Ti substituting for Hf (Ti(Hf)) in o-hafnia (Pca2₁) (charge -2, spin 1, about C1 symmetry, nucleus: Ti with 7 O at 2.15 to 2.40 Å, part of the defect and with the most spin) was studied in DFT-HSE06 (remark: transition-metal guests' couplings missed their lab check; the electron may be partly the host's own; the orbital term is left out, and may be large), where its A_dip(⁴⁷Ti) (A∥ = A_iso + 2A_dip) equals -1.87 MHz. Within r2SCAN on HSE06 geometries, W substituting for Ti (W(Ti)) in rutile titanium dioxide (charge 0, spin 1, about Cs symmetry, nucleus: Ti with 6 O at 1.99 to 2.06 Å, with the most spin) (remark: hardly checked against measurements for such a metal; the orbital term is left out, and may be large; in a test radical the isotropic part was over 25% off the all-electron value) is found to have an A_dip(⁴⁷Ti) (A∥ = A_iso + 2A_dip) of 4.43 MHz. Within DD-PBE0 on HSE06 geometries, a Si-on-Hf antisite defect next to Ti substituting for Hf (Si(Hf)–Ti(Hf)) in hafnon (hafnium silicate) (charge -1, spin 1/2, about Cs symmetry, nucleus: Ti with 7 O at 1.97 to 2.21 Å, part of the defect and with the most spin) (remark: transition-metal guests' couplings missed their lab check; the orbital term is left out, and may be large) is found to have an A_dip(⁴⁷Ti) (A∥ = A_iso + 2A_dip) of 16.7 MHz.